Simulation summary

gamma-MnSe, (10-10) face, 14.3 Å thin film by PBEsol+U (remark: not the ground state) => total magnetic moment per atom 2.50 μB per atom
Tl<sub>3</sub>Ga<sub>3</sub>Se<sub>4</sub>Te<sub>2</sub> in Cm by r2SCAN+D3(BJ) => formation energy from the elements -0.38 eV/atom
magnesium indium selenide (MgIn<sub>2</sub>Se<sub>4</sub>) in I-42m, (1 0 1) face, 5.2 Å thin film by HSE => computed VBM–CBM gap 2.27 eV
Ti-Nb-Pt compound Ti<sub>2</sub>NbPt<sub>3</sub> in Imma by r²SCAN => density of states N(E) averaged over approximately E<sub>F</sub> ± 0.4 eV 0.684 states/eV per atom, spin polarization ratio near the Fermi energy 10.15 %, largest on-site spin moment 0.634 μB
P in P-3m1, sheet, 3 layers by rev-vdW-DF2 => cleaving energy 0.35 J/m2
V-Cr-Mn compound V<sub>4</sub>CrMn in P4/mmm, (1 1 0) face, 4.1 Å thin film by HSE12s => vacuum work function 4.57 eV
titanium palladium gallium antimonide (Ti<sub>2</sub>Pd<sub>2</sub>GaSb) in I-42d by LDA (remark: doubtful) => electron effective mass m* 0.96 m₀
lead zirconium oxide (PbZrO<sub>3</sub>) in R-3c by GGA-PBEsol => 50th-percentile optical transition energy 5.913 eV